## boundary diffusion of Ge in hcp Ru along the (101̄1)[12̄10] symmetric tilt boundary
RPBE results
remark: the same calculation in r2SCAN missed its lab check
energy of the substitutional Ge above the most stable state of Ge there: 0.00 eV
energy of the pair of substitutional Ge and a vacancy on Ru sites above the most stable state of Ge there: 1.67 eV

## Ge diffusion along the Σ5 (210)[001] symmetric tilt grain boundary in fcc Rh
r²SCAN results
remark: this method missed its lab check
energy of the substitutional Ge above the most stable state of Ge there: 0.00 eV
energy of the pair of substitutional Ge and a vacancy on Rh sites above the most stable state of Ge there: 1.16 eV
energy of the Ge interstitial or interstitialcy above the most stable state of Ge there: 0.58 eV